gaseous Hf(NH2)(NMe2)3, name: amidotris(dimethylamido)hafnium by ωB97X-D3(BJ) => zero-point energy 7.325 eV
gaseous 4-CF3C6H4NH2⁺, doublet, cation of: 4-(trifluoromethyl)aniline by ωB97X-D3(BJ) => zero-point energy 3.367 eV
gaseous SiHFI2, name: fluorodiiodosilane by ωB97X-D3(BJ) => zero-point energy 0.379 eV, lowest harmonic vibrational frequency 86 1/cm, maximum harmonic vibrational wavenumber 2316 1/cm
gaseous MoOI2⁺, doublet, cation of: diiodooxomolybdenum by ωB97X-D3(BJ) => zero-point energy 0.134 eV
gaseous MoSF, name: fluorosulfidomolybdenum by ωB97X-D3(BJ) => zero-point energy 0.084 eV
gaseous ZnH(CF3)⁺, doublet, cation of: hydrido(trifluoromethyl)zinc by ωB97X-D3(BJ) => zero-point energy 0.518 eV, lowest harmonic vibrational frequency 108 1/cm, maximum harmonic vibrational wavenumber 1945 1/cm
gaseous SeF6⁻, doublet, anion of: selenium hexafluoride by ωB97X-D3(BJ) => zero-point energy 0.309 eV, lowest harmonic vibrational frequency 141 1/cm, maximum harmonic vibrational wavenumber 607 1/cm
gaseous TaMeCl2⁺, doublet, cation of: dichloro(methyl)tantalum by ωB97X-D3(BJ) => zero-point energy 0.990 eV, lowest harmonic vibrational frequency 73 1/cm, maximum harmonic vibrational wavenumber 3161 1/cm
gaseous ReBr⁻, sextet, anion of: rhenium monobromide by ωB97X-D3(BJ) => zero-point energy 0.010 eV, harmonic vibrational frequency 155 1/cm
gaseous FeF(CO)⁺, quintet, cation of: carbonylfluoroiron by ωB97X-D3(BJ) => zero-point energy 0.253 eV, lowest harmonic vibrational frequency 42 1/cm, maximum harmonic vibrational wavenumber 2383 1/cm
gaseous Nb(NtBu)F2⁻, singlet, anion of: (tert-butylimido)difluoroniobium by ωB97X-D3(BJ) => zero-point energy 3.527 eV
gaseous NO, name: nitric oxide by ωB97X-D3(BJ) => zero-point energy 0.126 eV, harmonic vibrational frequency 2035 1/cm
gaseous Sn(SH)⁻, triplet, anion of: (sulfanyl)tin by ωB97X-D3(BJ) => zero-point energy 0.220 eV
gaseous BMe2(NMe2)⁺, doublet, cation of: (dimethylamino)dimethylborane by ωB97X-D3(BJ) => zero-point energy 4.321 eV
gaseous GaF2Cl, name: chlorodifluorogallium by ωB97X-D3(BJ) => zero-point energy 0.150 eV
gaseous Si(OH)3⁺, singlet, cation of: trihydroxosilicon by ωB97X-D3(BJ) => zero-point energy 1.189 eV, lowest harmonic vibrational frequency 303 1/cm, maximum harmonic vibrational wavenumber 3856 1/cm
gaseous Cu(acac), name: (acetylacetonato)copper by ωB97X-D3(BJ) => zero-point energy 3.079 eV
gaseous Rh(dmae)⁻, quartet, anion of: (2-dimethylaminoethoxo)rhodium by ωB97X-D3(BJ) (remark: a ground state's spin is unsure) => zero-point energy 3.904 eV
gaseous Ga(CF3)2⁺, singlet, cation of: bis(trifluoromethyl)gallium by ωB97X-D3(BJ) => zero-point energy 0.757 eV
gaseous WOCl⁺, triplet, cation of: chlorooxotungsten by ωB97X-D3(BJ) => zero-point energy 0.114 eV
gaseous InMe2(StBu)⁻, doublet, anion of: (tert-butanethiolato)dimethylindium by ωB97X-D3(BJ) => zero-point energy 5.263 eV
gaseous BH2(NH2)⁺, doublet, cation of: aminoborane by ωB97X-D3(BJ) => zero-point energy 1.163 eV, lowest harmonic vibrational frequency 97 1/cm, maximum harmonic vibrational wavenumber 3522 1/cm
gaseous Si(NMe2)3(NEtMe)⁺, doublet, cation of: tris(dimethylamino)(ethylmethylamino)silane by ωB97X-D3(BJ) => zero-point energy 9.909 eV
gaseous CHI3, name: triiodomethane by ωB97X-D3(BJ) => zero-point energy 0.475 eV, lowest harmonic vibrational frequency 106 1/cm, maximum harmonic vibrational wavenumber 3217 1/cm